compound  space group  method  electronic heat capacity coefficient γel [mJ/(mol K²)]
hexagonal ThAg2  P6/mmm  PBEsol with the coupling to phonons  4.34